{"compound": "Ag₂TeI₆", "space_group": "P3̄1m", "system": "two-dimensional (2D) nanosheet, number of layers: 4", "method": "r²SCAN+D3(BJ)", "IP [eV]": 5.92}
{"compound": "orthorhombic antiperovskite Ba₃GeO", "system": "(001) face, slab thickness = 7.4 Å", "method": "HISS", "IP [eV]": 1.81}
{"compound": "yttrium(III) selenide", "space_group": "Fddd", "system": "(001) face, slab thickness = 12.1 Å", "method": "DFT-LDA", "IP [eV]": 5.43}
{"compound": "AlP₃", "system": "slab model of the (101̄1) surface, around 10 angstroms thick, outermost aluminum swapped out for indium", "method": "HISS", "remark": "doubtful: this k-mesh is coarse for a metal", "IP [eV]": 4.42}
{"compound": "CaPbO3", "space_group": "Pnma", "system": "(100) surface, 8.9 Å film", "method": "r2SCAN meta-GGA", "IP [eV]": 6.41}
{"compound": "SnGe₂Se₂Te", "space_group": "Cmc2₁", "system": "(110) face, slab thickness = 11.4 Å", "method": "DFT-LDA", "IP [eV]": 4.77}
{"compound": "AsSe₂", "space_group": "C2/m", "system": "two-dimensional (2D) nanosheet, number of layers: 2", "method": "r²SCAN+D3(BJ)", "IP [eV]": 5.16}
{"compound": "La2GaN3", "space_group": "C2/c", "system": "(001) surface, 11.9 Å film", "method": "r²SCAN+D3(BJ)-ATM+SOC", "IP [eV]": 4.00}